{"formula": "Cs3La3Si2I4", "sg": "Cc, monoclinic", "xc": "GGA-PBEsol", "remark": "doubtful: it includes the strain energy of another functional's geometry", "heat of formation [eV per atom]": -0.95}
{"formula": "wurtzite GeC(10-10) slab", "sg": "P63mc, hexagonal", "case": "11.3-Å-thick slab passivated with hydrogen", "xc": "HSE06@PBE", "EA [eV]": 1.42}
{"formula": "zinc-blende GaAs", "sg": "F-43m", "xc": "GGA-PBEsol", "compression modulus [GPa]": 71, "measured": "bulk modulus 75.5 GPa (300 K, adiabatic)"}
{"formula": "NaCuSe", "sg": "P4/nmm, tetragonal", "case": "neutral v(Na) defect, periodic cell with 24 atoms", "xc": "r²SCAN", "calculated largest spacing between adjacent energy levels near the Fermi level [eV]": 0.769, "calculated HOMO-LUMO energy gap ΔEHL [eV]": 0.000}